DFT results

[DFT-LDA] BiTe [Fm-3m, no. 225] (remark: doubtful: it includes the strain energy of another functional's geometry): energy difference ΔE with respect to the P-3m1 phase = 106.4 meV atom⁻¹
[PET-MAD-S 1.6 (machine-learned potential)] ordered Si0.5Sn0.5 [Pm-3m, no. 221]: energy difference ΔE with respect to the P-3m1 phase = 479.4 meV atom⁻¹